Computed values

H-terminated Si(100)-(2×1) (one H per dimer atom), band of the rock of CH3 bonded to Al (the 2nd highest in wavenumber of 3 such; 2 modes per cell) at the reacting site after the step Si-H* + AlMe3 → Si-AlMe2* + CH4, 1.2 nm² cell
functional: r²SCAN+rVV10
remark: the product may have lower forms
intensity-weighted centroid of the harmonic frequencies: 639 cm^-1
harmonic frequency with H replaced by D: 503 cm^-1